formula; symmetry; system; theory; remark; result
niobium; Im-3m; freestanding (110) thin film (t = 0.23 nm), 1 monolayer, 300 K, transport along [1-1-1]; PBEsol + non-self-consistent spin-orbit coupling on rescaled r2SCAN geometries; not checked against measurements; "ballistic conductance per width (Fermi level shifted by -0.2 eV) 5.85 G₀/nm; ballistic conductance per width (Fermi level shifted by -0.1 eV) 6.42 G₀/nm; ballistic conductance per width (Fermi level shifted by +0.1 eV) 7.73 G₀/nm; ballistic conductance per width (Fermi level shifted by +0.2 eV) 7.85 G₀/nm"
C at the asymmetric 104° grain boundary (2 -3 5)/(-1 0 -1) in MnP-type NiSi; -; minimum-energy arrangement found, solute density 3.16 atoms nm⁻²; r²SCAN; "not checked against measurements; the solute changed the boundary's structure; a lower structure may exist; may depend on the cell's size"; segregation energy from its most stable site in bulk NiSi (negative if bound) (mean per solute atom) -2.15 eV
amorphous TiO2 surface with an OH density of 4.1 nm⁻²; -; "reaction O-H* + TiCl4 → O-TiCl3* + HCl at a full inhibitor layer of aniline (bound by aniline + OH* → C6H6N* + H2O; 2.7 per nm²), 1.46 nm² supercell"; r2SCAN+rVV10; one patch of a glass that a learned potential made; "Bader charge of the reacting H atom at the transition state 0.36 e; Bader charge of the reacting Ti atom at the transition state 2.13 e; Bader charge of the reacting Cl atom at the transition state -0.35 e"
gas-phase reaction HfCl4 → HfCl3 + Cl; -; -; a collision-limit estimate on r2SCAN-D4//PBE0-D3(BJ); not checked against measurements; "log10 of an upper bound on the high-pressure rate constant in s⁻¹ (200 °C) -38.4; log10 of an upper bound on the high-pressure rate constant in s⁻¹ (300 °C) -28.7; log10 of an upper bound on the high-pressure rate constant in s⁻¹ (400 °C) -21.9"
gaseous RhF2; -; name: rhodium difluoride; CCSD(T)//ωB97X-D3(BJ); not checked against measurements; "vertical ionization energy 11.04 eV; adiabatic ionization energy 10.82 eV; vertical electron affinity 2.54 eV; adiabatic electron affinity 2.66 eV; anion vertical detachment energy 2.89 eV"
TiNI* → TiI* + N* on TiN(100) (N/Ti-terminated); -; -; harmonic transition-state theory on r2SCAN+rVV10//rev-vdW-DF2; the same calculation in rev-vdW-DF2 missed its lab check on barriers; "log10 of the forward rate constant in s⁻¹ (200 °C) -22.9; log10 of the forward rate constant in s⁻¹ (300 °C) -16.8; log10 of the forward rate constant in s⁻¹ (400 °C) -12.5; log10 of the backward rate constant in s⁻¹ (300 °C, per site at unit coverages) 10.7"
monoclinic hafnium oxide; P2_1/c; substitutional Si on the Hf site complexed with substitutional Si on the Hf site (SiHf–SiHf), charge 0, atom: Si with 4 O at 1.65 to 1.72 Å, part of the defect; r2SCAN ΔSCF; "such values missed their lab check; the frozen core may make Si's shifts 10 to 20% too large"; "core-level Si 2p binding-energy shift (relative to Si on Hf's site at charge 0) -0.16 eV; initial-state part of the Si 2p shift (relative to Si on Hf's site at charge 0) -0.20 eV; final-state (screening) part of the Si 2p shift (relative to Si on Hf's site at charge 0) 0.04 eV"
Cu in place of one Ir atom 0.3 Å below the Al/Ir-terminated IrAl(110) surface; -; -; RPBE on rescaled rev-vdW-DF2 geometries; the same calculation in rev-vdW-DF2 missed its lab check on pure metals; "substitution energy (Cu taken from solid Cu, Ir returned to solid Ir) 0.74 eV; segregation energy (from the like site 4.4 Å deep, negative if this site is favored) -0.73 eV"
reaction NiO(g) + e⁻ → Ni⁺(g) + O⁻(g) + e⁻; -; -; r2SCAN-D4//ωB97X-D3(BJ); "not checked against measurements; the double hybrid and the other functionals disagree"; thermochemical threshold energy at 0 K 11.08 eV
amorphous In-Ga-Zn oxide (In:Ga:Zn = 1:4:1); -; "O atom (neighbours Ga at 1.86 Å (which has 4 O), Ga at 1.88 Å (3 O), Zn at 2.12 Å (4 O), Ga at 2.19 Å (5 O); 3.27 Å from the defect) at an O vacancy (charge +1; the missing O was bonded to 1 In and 3 Ga; nearest metals Ga at 1.8 Å, Ga at 2.1 Å, Ga at 2.5 Å, In at 2.5 Å and Ga at 3.2 Å)"; r²SCAN; "not checked against measurements; a learned potential made the glass; this form is never the stable one in HSE06"; "isotropic ¹⁷O hyperfine coupling -33.4 MHz; principal ¹⁷O hyperfine value (smallest in size) -24.5 MHz; principal ¹⁷O hyperfine value (middle in size) -24.8 MHz; principal ¹⁷O hyperfine value (largest in size) -50.8 MHz"
rutile MgF2; P42/mnm; interstitial Zn; r2SCAN with HSE06 band edges; "a lower state may be missing; such peaks were too low in GaN"; emission peak if radiative (hole capture at charge 0) 4.15 eV
H3O⁺-assisted aqueous reaction of HF with the low-k SiOCH model cluster Si(CH3)(OH)2-OSi(OH)3 that breaks the Si–O bond; -; associative reaction path, 1 M etchant as a preformed complex, 3 added explicit waters; PBE0-D3(BJ)/SMD//B3LYP-D4; this method missed its lab check; "Gibbs energy of the reactant complex relative to the separated reactants (25 °C) 7.8 kJ/mol; Gibbs energy of the first transition state relative to the separated reactants (Si-F forms and 2 H transfers, 25 °C) 57.3 kJ/mol; Gibbs energy of the first intermediate relative to the separated reactants (adduct, 25 °C) 27.5 kJ/mol; Gibbs energy of the second transition state relative to the separated reactants (H transfer, 25 °C) 53.1 kJ/mol; Gibbs energy of the second intermediate relative to the separated reactants (adduct, 25 °C) 51.2 kJ/mol; Gibbs energy of the third intermediate relative to the separated reactants (adduct, 25 °C) 44.0 kJ/mol"
gas-phase dissociative ionization e⁻ + GaMeEt → GaEt + CH3⁺ + 2 e⁻; -; -; ωB97M-V//ωB97X-D3(BJ); not checked against measurements; thermochemical threshold energy at 0 K 11.17 eV
the third intermediate in the aqueous cleavage of the Si-Si bond of Si(OH)3-SiH3 (a cluster model of silicon) by water (helped by ethylenediamine); -; "3 further explicit waters, etchant at 1 mol/L, associative path; at this point: with the bond broken and a new group on the center"; B3LYP-D4/C-PCM; -; Si-Si distance (bond to the leaving group) 4.256 Å
the gas-phase dissociation InMe2(hfac) → InMe2 + hfac; -; hfac: hexafluoroacetylacetonato; PBE0-D3(BJ)//ωB97X-D3(BJ); not checked against measurements; bond dissociation energy at 0 K 4.34 eV
CHCHCHC(ads) → CCHCHC(ads) + H(ads) on the Co(0001) surface; -; -; r2SCAN+rVV10//rev-vdW-DF2; "the same calculation in rev-vdW-DF2 missed its lab check; its magnetic state may differ from rev-vdW-DF2's"; activation barrier from the adsorbed reactant 0.59 eV
ordered Hf0.5Zr0.5O2; Pc; polar orthorhombic phase, Hf and Zr in alternate (001) planes, atom: O with 2 Hf at 2.04 to 2.13 Å and 1 Zr at 2.17 Å; r2SCAN ΔSCF; such values missed their lab check; core-level O 1s binding-energy shift (relative to the mean over O's sites in the perfect crystal) -0.22 eV
N-decorated O vacancy near the interface of amorphous Al2O3 on amorphous InGa3Zn2O8; -; 0.3 Å from interface 1 on the amorphous InGa3Zn2O8 side; HSE06; "one site in one model; includes a wider rearrangement of the stack; a lower structure may be missing; a nearby site is lower; a lower state of another sort isn't counted; not checked against measurements"; "passivation reaction energy (negative if exothermic) exchanging atoms with N2 molecules (Fermi level at mid-gap of amorphous InGa3Zn2O8) 2.28 eV; passivation reaction energy (negative if exothermic) from NH3, releasing 3/2 H2 (Fermi level at mid-gap of amorphous InGa3Zn2O8) 3.39 eV"
beta-silicon carbide; -; substitutional Mo on the C site (MoC), atoms exchanged with reservoirs of the pure elements; rev-vdW-DF2 with HSE06 band edges; "not converged with the cell's size; not checked against measurements"; "formation energy with Fermi level in mid gap 7.16 eV; most stable charge with Fermi level in mid gap 2 e"
vanadium disilicide; P6_222; B interstitial (B(i)); r2SCAN + defect scattering theory; "not checked against measurements; only the initial slope, as a whole at.% may add far less"; "residual resistivity in the dilute limit (averaged over directions) 43.2 μΩ cm per at.%; residual resistivity in the dilute limit (along a) 54.2 μΩ cm per at.%; residual resistivity in the dilute limit (along c) 21.0 μΩ cm per at.%"
glassy Si3N4; -; reaction Si-N + H2S → Si-SH + H-N of one molecule with one Si-N bond, attack on the Si of an SiN4 unit at one 1.82 Å bond chosen for a low saddle point, leaving N shared by 3 Si at 90° and 134° to that bond; r2SCAN+rVV10; "this method missed its lab check on reaction energies; a learned potential made the glass; other bonds change too"; reaction energy (from the free gas and the empty glass, negative if favourable) 1.31 eV
CH3Br adsorbate on the Si termination of hexagonal MoSi2(10-11); -; -; detailed balance with unit sticking on rev-vdW-DF2; this method missed its lab check on binding energies; "log10 of the desorption rate constant in s⁻¹ (200 °C) 10.7; log10 of the desorption rate constant in s⁻¹ (300 °C) 11.3; log10 of the desorption rate constant in s⁻¹ (400 °C) 11.7"
a-InGaZnO4 at a low density of 4.75 g/cm³; -; "Ga atom (bonded to 4 O; to 5 O without the defect; 2.20 Å from the defect) at an O vacancy (charge 0; the missing O was bonded to 1 In, 1 Ga and 2 Zn; nearest metals Zn at 2.1 Å, Ga at 2.2 Å, In at 2.3 Å, Zn at 2.4 Å and Zn at 3.0 Å)"; r²SCAN; "such values missed their lab check; a learned potential made the glass"; "quadrupole coupling C_Q of ⁷¹Ga 27.1 MHz; field-gradient asymmetry η 0.56"
an isolated pair of neutral Rb and Au atoms; -; lowest electronic state found, the interaction energy over the bare nuclei's repulsion; scalar-relativistic r2SCAN; not checked against measurements; screening function (2.4 Å apart) -0.000109